With r2SCAN, we obtain for a Ge3≡Ge• dangling bond near the GeO2/Ge(001) interface (1.5 Å into the Ge from interface 2, total charge -1, reaction: Ge-H → bare Ge + H in a nearby bond) (remark: one path at one site in one model; the bonds that change differ from those named; not checked against measurements) an energy of the transition state relative to the neutral passivated site alone and an electron at the conduction edge of Ge of 1.72 eV.